r²SCAN gives an O atom (bonded to 3 In and 2 Ga; 3.95 Å from the defect) at interstitial H (charge -1; as a hydroxyl; nearest metals Zn at 2.4 Å, Zn at 2.5 Å, In at 2.6 Å, Zn at 3.0 Å and Ga at 3.4 Å) in amorphous InGaZnO4 (remark: not checked against measurements; a learned potential made the glass; metals trap two of the electrons, and in HSE06 such forms are almost never as stable as charge +1; without the cell's charged background, about 0.2 eV higher per unit of positive charge; with the core hole its sign may differ) an initial-state chemical shift of the O 1s binding energy from its mean in the defect-free film of 0.51 eV and an initial-state oxygen 1s core-electron binding energy minus that of the same atom without the defect of 0.06 eV.